DFT results

When AgY₄Te₂Se [P2/m, monoclinic] is calculated with r²SCAN+rVV10, the interband contribution to ε2 at 3 eV is 6.2 and the interband contribution to ε2 at 5 eV is 7.7.

When Ag₄Sc₃ [I4/mmm, tetragonal] is calculated with r²SCAN, the Sc 3d partial density of states at the Fermi level per eV per Sc atom is 0.62 and the Ag 4d partial density of states at the Fermi level per eV per Ag atom is 0.024.

We ran r²SCAN on AlHf₄AsN₂ [P6̄m2, hexagonal] and found that its absorption cross section per particle volume (C_abs/V) for a small sphere immersed in water, 400 to 700 nm is 14 μm²/μm³ and its absorption cross section per particle volume (C_abs/V) for a small sphere immersed in water, 700 to 1350 nm is 4.8 μm²/μm³.

When MnSrN₂ [Cmce, orthorhombic] is calculated with r²SCAN, the me*[010] is 2.0 m_e, the electron m* (∥ c) is 2.9 m_e and the electron effective mass along a is 6.3 m_e.

We ran r²SCAN+rVV10 on Y₂SiCl₂ [P3̄m1, trigonal] and found that its mean atomic volume is 26.1 Å³ per atom.

We ran r²SCAN+rVV10 on YbRbFr₂Cl₆ [Fm3̄m, cubic] and found that its conduction-band effective mass is 40.00 m_e.

We ran r²SCAN on Au₃La₂Ge₅ [Ibam, orthorhombic] and found that its per-atom electron population of the occupied La(5d) states is 2.1, its band center ε_5d − EF of occupied La states is -3.15 eV, its per-atom electron population of the occupied La(4f) states is 0.2, its band center ε_4f − EF of occupied La states is -1.78 eV, its per-atom electron population of the occupied Au(5d) states is 9.5 and its band center ε_5d − EF of occupied Au states is -5.65 eV.

When Ca2GaNbO6 [C2/m] is calculated with r²SCAN, the 11 component of the elastic stiffness tensor in Voigt notation is 309 GPa, the 12 component of the elastic stiffness tensor in Voigt notation is 104 GPa, the 13 component of the elastic stiffness tensor in Voigt notation is 132 GPa, the 22 component of the elastic stiffness tensor in Voigt notation is 312 GPa, the 23 component of the elastic stiffness tensor in Voigt notation is 117 GPa and the 33 component of the elastic stiffness tensor in Voigt notation is 332 GPa.

When VO2 [P-1] is calculated with r²SCAN+U, the 11 component of the elastic stiffness tensor in Voigt notation is 191 GPa, the 12 component of the elastic stiffness tensor in Voigt notation is 70.1 GPa, the 13 component of the elastic stiffness tensor in Voigt notation is 105 GPa, the 22 component of the elastic stiffness tensor in Voigt notation is 216 GPa, the 23 component of the elastic stiffness tensor in Voigt notation is 119 GPa and the 33 component of the elastic stiffness tensor in Voigt notation is 261 GPa.

We ran r²SCAN+rVV10 on C₁₁H₁₈N₄S₃ [P2₁, monoclinic] and found that its m*_DOS (electrons) is 3.2 m_e, its conduction band effective density of states Nc at 300 K is 1.4e+20 cm^-3, its energy separation to the next conduction band is 0.00 eV, its mh* is 3.2 m_e, its DOS effective mass m*_DOS (holes) is 3.8 m_e and its effective valence band density of states (300 K) is 1.9e+20 cm^-3.

We ran r²SCAN on SrHfAs₂O₈ [P3̄, trigonal] and found that its conduction-band effective mass is 0.54 m_e.

When CaSiN2 [Pbca] is calculated with r²SCAN, the bulk elastic modulus is 146 GPa.

When Ba4CoTa10O30 [Imm2] is calculated with r²SCAN+U, the mean atomic volume is 13.4 Å³ per atom.

When Cr₂CdAcO₈ [I4̄m2, tetragonal] is calculated with r²SCAN+U shifted to the HSE06 gap, the n∞ is 2.20, the high-frequency relative permittivity is 4.85, the real part of the complex refractive index at 589 nm is 2.38, the Δn (long-wavelength limit) is 0.305, the double refraction for 589 nm light is 1.792 and the direct absorption onset at α = 1 μm⁻¹ is 1.87 eV.

We ran r²SCAN on GaNbPt₂ [P6₃/mmc, hexagonal] and found that its formation energy is -0.68 eV atom⁻¹.

We ran r²SCAN+rVV10 on Bi₂Sn₂La [Cmcm, orthorhombic] and found that its interband contribution to ε2 at 3 eV is 14 and its interband contribution to ε2 at 5 eV is 5.3.

We ran r²SCAN on BeNa₂Cl₄ [Pnma, orthorhombic] and found that its ⟨V_Bader⟩(Na) is 9.4 Å³, its ⟨V_Bader⟩(Be) is 1.8 Å³ and its ⟨V_Bader⟩(Cl) is 34.8 Å³.

We ran r²SCAN+rVV10 on ScSBr [Pmmn, orthorhombic] and found that its electron effective mass along a is 1.4 m_e, its me*[010] is 1.5 m_e and its electron m* (∥ c) is 3.6 m_e.

When MnInTiTe3 [P21/m] is calculated with r²SCAN+rVV10 shifted to the HSE06 gap, the n∞ is 3.98, the high-frequency relative permittivity is 15.8, the real part of the complex refractive index at 589 nm is 4.36, the Δn (long-wavelength limit) is 0.291, the double refraction for 589 nm light is 0.497 and the direct absorption onset at α = 1 μm⁻¹ is 0.87 eV.

We ran r²SCAN on Zn₄CuSr₂Si₃ [P4̄m2, tetragonal] and found that its dip position in the reflection spectrum is 740 nm and its reflectance at the local minimum of the reflection spectrum is 39 %.

When KAlSe₂O₈ [P3̄, trigonal] is calculated with r²SCAN shifted to the HSE06 gap, the direct absorption onset at α = 1 μm⁻¹ is 6.49 eV, the theoretical absorption threshold measured from the band-gap energy is 0.65 eV, the direct absorption onset at α = 10 μm⁻¹ is 6.87 eV, the α_dir(589 nm) is 0.00 per μm and the theoretical maximum power conversion efficiency of a 0.5 μm thick solar cell from direct absorption is 0.0 %.

We ran r²SCAN on Hf₆C₃O₂N [C2/m, monoclinic] and found that its ⟨V_Bader⟩(Hf) is 11.5 Å³, its ⟨V_Bader⟩(C) is 13.4 Å³, its ⟨V_Bader⟩(O) is 11.9 Å³ and its ⟨V_Bader⟩(N) is 12.9 Å³.

When Ti6BAs2 [P-62m] is calculated with r²SCAN, the unscreened Drude ħω_p is 2.00 eV, the minimum unscreened ħω_p over polarizations is 1.25 eV, the energy of the lowest-lying plasmon is 19.48 eV, the LSPR quality factor −ε′/ε″ (λ = 633 nm) is 0.12, the αs (opaque sample) is 45 % and the luminous transmittance of a 10 nm thick film is 28 %.

When NpLaLi₂O₂Te₂ [P4mm, tetragonal] is calculated with r²SCAN, the net magnetic moment μ is 0.00 μB/atom.

We ran r²SCAN+rVV10 on ordered Rb₁.₅Li₀.₅NpS₃ [C2/m, monoclinic] and found that its ⟨V_Bader⟩(Rb) is 27.2 Å³, its ⟨V_Bader⟩(Li) is 4.3 Å³, its ⟨V_Bader⟩(Np) is 19.3 Å³ and its ⟨V_Bader⟩(S) is 33.1 Å³.

When Pd₅MgYAs₂ [P4/mmm, tetragonal] is calculated with r²SCAN, the formation energy is -0.76 eV atom⁻¹.

We ran r²SCAN+U on AgCuPdF6 [P42nm] and found that its formation energy is -1.52 eV atom⁻¹.

We ran r²SCAN on Ga₂Ni₃Nb [P4/mmm, tetragonal] and found that its DOS(EF) is 0.68 per eV per atom.

We ran r²SCAN on Sn₃Ni₂Y₃ [Cmcm, orthorhombic] and found that its mean net atomic charge of Y from Bader analysis is 1.62 e, its mean net atomic charge of Ni from Bader analysis is -0.92 e and its mean net atomic charge of Sn from Bader analysis is -1.00 e.

We ran r²SCAN on GaCu₅Zr₆ [Immm, orthorhombic] and found that its mean atomic volume is 17.6 Å³ per atom.

When Pd₂Mg₃Ca₂ [C2/m, monoclinic] is calculated with r²SCAN, the bare plasma frequency ωpl is 4.88 eV, the rms band velocity at the Fermi level is 6.48 ×10⁵ m/s, the product of resistivity and mean free path is 14.3 ×10⁻¹⁶ Ω m², the minimum plasma energy ħω_p is 4.38 eV, the max. plasma freq. is 5.17 eV and the ρ0λ along the best axis is 12.8 ×10⁻¹⁶ Ω m².

When Au₂Ag₃Pd₃ [Immm, orthorhombic] is calculated with r²SCAN, the 44 component of the elastic stiffness tensor in Voigt notation is 61.1 GPa, the 55 component of the elastic stiffness tensor in Voigt notation is 67.1 GPa and the 66 component of the elastic stiffness tensor in Voigt notation is 55.8 GPa.